Calculated properties

Crystal; Space group; Case; Method; Remark; Result
monoclinic BiSbTe3; P2/m, no. 10; Sn-on-Sb substitution, atomically ordered alloy; r²SCAN+rVV10 with HSE06 band edges; this method missed its lab check; "highest stable charge 0.00 e; lowest stable charge -1 e"
short-circuited CoSi2/o-Hf0.5Zr0.5O2/CoSi2 heterostructure (polar Pca2_1 phase, Si-terminated electrodes, all layers (001)-oriented); -; 8 cation planes thick, ordered alloy, fluorite-type CoSi2 strained to fit the film, abrupt single-domain model, polarization counted from cubic fluorite, with 1/2 N added for each outermost cation at its top interface, polarized away from the top interface, at the interface that the polarization points away from; r²SCAN+rVV10; "not checked against measurements; the electrode is strained by up to 5.1%"; greatest height of the film's O beyond its outermost cations 1.26 Å
RuSi; Pm-3m; Os migration by the vacancy mechanism, on Ru's site, paired with a vacancy of Ru; PBEsol on r²SCAN geometries; not checked against measurements; solute-vacancy binding energy (positive if they attract) 0.04 eV
theta-Al2O3; -; Mg-on-Al substitution next to a Mg-on-Al substitution, charge +1, spin 3/2, on the Al site with 4 O at a mean 1.77 Å and the Al site with 6 O at a mean 1.93 Å, about C1 symmetry, nucleus: O with 2 Al at 1.82 to 1.92 Å and 1 Mg at 1.93 Å, 3.1 Å from the atom with the most spin; r²SCAN on HSE06 geometries; in a test radical the isotropic part was over 25% off the all-electron value; "isotropic ¹⁷O hyperfine coupling a -26.3 MHz; axial ¹⁷O hyperfine coupling b (A∥ = a + 2b) -29.9 MHz"